(11-20) AgCo surface (#187), thickness t = 9.3 Å / DFT-PBE / electronic density of states near the Fermi level (within about 0.2 eV): 1.149 states/eV per atom / maximum spin magnetic moment on a single atom: 1.862 μ_B
(110) AlAuMn2 surface (#47), thickness t = 4.5 Å / DFT-PBEsol / electronic density of states near the Fermi level (within about 0.2 eV): 0.959 states/eV per atom / spin polarisation near the Fermi level: -52.26 % / maximum spin magnetic moment on a single atom: 3.482 μ_B
(11-20) As2CoNiSi2 surface (#160), thickness t = 4.1 Å / DFT (LDA) / electronic density of states near the Fermi level (within about 0.2 eV): 0.403 states/eV per atom
(110) alpha-elemental tantalum surface, thickness t = 4.6 Å / DFT-PBE / electronic density of states near the Fermi level (within about 0.2 eV): 1.489 states/eV per atom
ZrTiSi2 (Pmn21), (100) surface, 9.3 Å film / DFT-PBE / electronic density of states near the Fermi level (within about 0.2 eV): 0.505 states/eV per atom
(001) N5Ti4V surface (#71), thickness t = 22.2 Å / DFT (LDA) / electronic density of states near the Fermi level (within about 0.2 eV): 0.507 states/eV per atom
(001) Mo4Nb3 surface (#12), thickness t = 14.2 Å / DFT-PBE / electronic density of states near the Fermi level (within about 0.2 eV): 0.793 states/eV per atom
NiAs2 (nickel diarsenide), film with its surfaces parallel to the (111) planes, ≈10 Å thick, As → P substitution at the outermost As sites / DFT-PBEsol / electronic density of states near the Fermi level (within about 0.2 eV): 0.379 states/eV per atom